Simulation summary

| Compound | Space group | System | Method | Remark | Result |
|---|---|---|---|---|---|
| Al$_3$Mn(100) slab | P4$_2$/mnm, no. 136 | 12.4 Å film | HSE06 hybrid DFT | doubtful | E$_{vac}$ − E$_F$ 3.80 eV |
| LaRh | P2$_1$/m, no. 11 | - | PBEsol+DMFT | - | calculated VBM–CBM gap 0.00 eV |
| AlCu$_2$Ni(11$\bar{2}$0) slab | R3m, no. 160 | 6.5 Å film | GGA-PBEsol | - | surface energy per unit area 1.74 J m-2 |
| ordered ZnS$_{0.625}$Se$_{0.375}$ | Pmm2, no. 25 | - | PBEsol+D3(BJ) | - | calculated largest gap near E$_F$ 1.728 eV; calculated energy gap between occupied and unoccupied states 1.728 eV |
| ordered Mg$_{0.2}$Zn$_{0.8}$Pt(101) slab | P4/mmm, no. 123 | 8.5 Å film | GGA-PBEsol | - | surface energy per unit area 1.95 J m-2 |
| scheelite-type SrMoO4 | I41/a | Ir substituting for Sr, 1 in 4 | r2SCAN meta-GGA | - | substitution energy E$_{sub}$ 9.57 eV |
| F$_6$GaK$_2$Tl | R$\bar{3}$, no. 148 | S atom occupying a F lattice site (S$_{\mathrm{F}}$), 1 in 18 | HSE06 hybrid DFT | - | calculated largest gap near E$_F$ 3.230 eV; calculated energy gap between occupied and unoccupied states 1.533 eV; M$_{tot}$ per cell 1 μB; maximum local spin moment 0.535 μB |
| NiPTi | Pnma, no. 62 | Co atom occupying a Ni lattice site (Co$_{\mathrm{Ni}}$), 1 in 8 | SOGGA11 | doubtful: it includes the strain energy of another functional's geometry | substitution energy E$_{sub}$ -0.23 eV |
| hP12-WB2 | P63/mmc | S substituting for B (site 3 of 3), 1 in 32 | GGA-PBEsol | - | substitution energy E$_{sub}$ 2.77 eV |
| Co$_7$Ge$_6$Ti$_4$ | Im$\bar{3}$m, no. 229 | In atom occupying a Ge lattice site (In$_{\mathrm{Ge}}$), 1 in 12 | GGA-PBEsol | - | substitution energy E$_{sub}$ 1.59 eV |
| AlMo$_2$N$_4$W | P3m1, no. 156 | - | GGA-PBEsol | - | atomic volume 11.3 Å3/atom |
| BPt$_2$Yb(11$\bar{2}$0) slab | P6$_2$22, no. 180 | 3.6 Å film | HSE06 hybrid DFT | doubtful | density of electronic states g(E) within roughly 0.2 eV on either side of the Fermi level 0.254 states/eV per atom |
| monoclinic wolframite-type CuO$_4$W(001) slab | - | 7.5 Å film | AM05 | not the ground state; doubtful: the smearing may have much effect on the result | maximum local spin moment 0.004 μB |
| Al$_4$MnPt$_3$Y$_2$ | P$\bar{4}$m2, no. 115 | - | PBEsol+DMFT | - | largest persistent d-electron local moment in the paramagnet 3.245 μB; max. d-shell μ$_{inst}$ 3.451 μB |
| Au$_4$Pd$_3$Sc$_2$(001) slab | C2/m, no. 12 | 8.0 Å film | BLYP | doubtful: it includes the strain energy of another functional's geometry | surface energy per unit area 0.89 J m-2 |
| Ba8CuGa2 | C2/m | K substituting for Ba (next to 1 Cu and 3 Ga), 6.25% K | HSE06 hybrid DFT | - | density of electronic states g(E) within roughly 0.4 eV on either side of the Fermi level 0.844 states/eV per atom |